First-principles data

PET-OMat-S (machine-learned potential) run on tetragonal MgScAl6 (space group P4/mmm, #123) finished: formation energy per atom = -0.2 eV atom⁻¹
PET-OMat-S (machine-learned potential) run on monoclinic Ag2CdSnSTe3 (space group Cc, #9) finished: Hill shear modulus = 12.70 GPa, VRH-averaged elastic modulus E = 34.23 GPa, highest Gamma-point phonon wavenumber of the calculated cell = 272.8 cm^-1, E_rel (reference: Cm ordering, 67% unlike pairs) = 1.412 meV per atom, Voigt-Reuss-Hill Poisson ratio ν_VRH = 0.348, longitudinal sound speed in the polycrystalline material = 3.131 km s⁻¹
r²SCAN run on hexagonal NaLaNiCuAs2 (space group P-6m2, #187), (0001) in-plane biaxial strain of +1.6%, no out-of-plane cell relaxation finished: average nearest-neighbor distance ⟨d_NN⟩ = 2.635 Å, shortest center-to-vertex distance in the La coordination polyhedron = 3.052 Å, longest La bond length in the first coordination shell = 3.294 Å
LDA run on CrPt2Al (space group P4/mmm), on the lattice of CrPt2Ga finished: magnetization M = 0.0 μB/atom
GGA-PBEsol run on YMnRh2 (space group P4/mmm) finished: magnetocrystalline anisotropy constant K (K > 0 for an easy axis) = -0.612 MJ/m³, orbital magnetic moment μ_L of the most magnetic species = 0.018 Bohr magnetons, Voigt-Reuss-Hill Poisson ratio ν_VRH = 0.333, longitudinal sound speed in the polycrystalline material = 4.955 km s⁻¹, polycrystalline transverse sound velocity = 2.480 km s⁻¹, Θ_D (elastic) = 326.7 K
rSCAN run on BaZnCu2P2 (space group P-3m1) (remark: doubtful: it includes the strain energy of another functional's geometry) finished: formation energy per atom = -0.5 eV atom⁻¹
r²SCAN run on orthorhombic FeCoNi2 (space group Pmmm, #47) finished: magnetization M = 1.5 μB/atom
HSE06 run on monoclinic CdIn2SnAs3P (space group Cm, #8), Cm site ordering, fraction of unlike pairs = 50% (remark: doubtful: it includes the strain energy of another functional's geometry) finished: E_rel (reference: Cm ordering, 67% unlike pairs) = 13.93 meV per atom
SCAN run on tetragonal PbGe4SiN8 (space group I-4, #82) finished: mean atomic volume = 12 Å³ per atom
GGA-PBEsol run on monoclinic In4CuO7 (space group C2/m, #12), P = 8 GPa finished: near-Fermi-level density of states (DOS, window half-width ≈ 0.4 eV) = 0.067 states/eV per atom
r²SCAN run on cubic Ba2ScBiO6 (space group Fm-3m, #225) finished: mean atomic volume = 15 Å³ per atom
HSE12s run on orthorhombic Ta3Pd (space group Cmmm, #65), P = 8 GPa finished: polycrystalline transverse sound velocity = 1.861 km s⁻¹, Θ_D (elastic) = 246.1 K
HSE06 run on monoclinic Au3BiSe4 (space group C2/m, #12) (remark: doubtful: it includes the strain energy of another functional's geometry) finished: formation energy per atom = -0.1 eV atom⁻¹
LDA run on tetragonal ordered MgTiIrIn0.5Al0.5 (space group P-4m2, #115), -1% equibiaxial strain in (001) finished: calculated E_g (direct) = 0.936 eV
TPSS run on tetragonal PdAl6 (space group P4/mmm, #123) finished: near-Fermi-level density of states (DOS, window half-width ≈ 0.2 eV) = 0.415 states/eV per atom
rVV10 run on monoclinic C2N4O4Se3 (space group C2/c, #15) (remark: doubtful) finished: electron effective mass = 1.91 m0
MACE-MPA-0 (machine-learned potential) run on orthorhombic Ce2N2Cl5 (space group Cmmm, #65), P = 1 GPa finished: mean atomic volume = 29 Å³ per atom
GGA-PBEsol run on tetragonal Re3Pt12Co (space group P4/mmm, #123) finished: calculated bandgap energy = 0.0 eV
HSE06 run on hexagonal Ti6FeGa2 (space group P-62m, #189) finished: calculated bandgap energy = 0.0 eV
GGA-PBEsol run on rhombohedral Mg2ScNi9 (space group R-3m, #166), (0001) in-plane biaxial strain of +2%, no out-of-plane cell relaxation finished: near-Fermi-level density of states (DOS, window half-width ≈ 0.4 eV) = 1.099 states/eV per atom, degree of spin polarisation around E_F = -17.46 %, largest on-site spin moment = 0.232 Bohr magnetons, ΔE vs. the undeformed cell = 10.11 meV per atom, average in-plane normal stress (+ tensile, − compressive) = 6.639 GPa
GGA-PBEsol run on tetragonal Nb5Mn (space group P4/mmm, #123), uniaxial strain ε = +1% along [100] finished: mean atomic volume = 16 Å³ per atom
PET-MAD-S 1.6+D3(BJ) (machine-learned potential) run on monoclinic Rb2Al2BiAsH2 (space group Pm, #6), -2.4% uniaxial deformation along [010], cell otherwise fixed finished: ΔE vs. the undeformed cell = 3.261 meV per atom, tension-positive uniaxial stress = -1.722 GPa
r²SCAN+rVV10 run on tetragonal Ta5WMn4 (space group P4/mmm, #123), P = 6 GPa finished: near-Fermi-level density of states (DOS, window half-width ≈ 0.2 eV) = 0.462 states/eV per atom
LDA (VWN) run on monoclinic Fe3Ni (space group P2/m, #10), uniaxial strain ε = -1% along [100] finished: magnetization M = 1.9 μB/atom
HSE06 run on PbAg2GeO4 (space group I222), at 16 GPa (remark: doubtful) finished: calculated E_g (direct) = 2.681 eV, harmonic mean of the directional hole effective masses = 0.782 m0
LDA run on monoclinic HgAlInS2Te2 (space group C2, #5) (remark: doubtful: it includes the strain energy of another functional's geometry) finished: formation energy per atom = -0.5 eV atom⁻¹
GGA-PBEsol run on triclinic Ag3AuSb4Te4 (space group P-1, #2), P-1 site ordering, fraction of unlike pairs = 50% finished: formation energy per atom = 0.0 eV atom⁻¹
LDA run on tetragonal Fe4PtPd2Ni3 (space group P4mm, #99) finished: near-Fermi-level density of states (DOS, window half-width ≈ 0.2 eV) = 0.938 states/eV per atom, degree of spin polarisation around E_F = -41.52 %, largest on-site spin moment = 2.674 Bohr magnetons
GGA-PBEsol run on orthorhombic Ti3Sn, -3% equibiaxial strain in (001) finished: mean atomic volume = 17 Å³ per atom
PET-OMat-S (machine-learned potential) run on monoclinic Pb2MgMoO6 (space group C2/m, #12) finished: bulk modulus K = 125 GPa
GW (G₀W₀@r²SCAN) run on tetragonal ordered PbZr0.5Ti0.5O3 (space group P4/mmm, #123) finished: calculated bandgap energy = 2.8 eV
PET-OMAD-S (machine-learned potential) run on monoclinic Cu3AgZn2Si2Te8 (space group C2, #5) finished: formation energy per atom = -0.1 eV atom⁻¹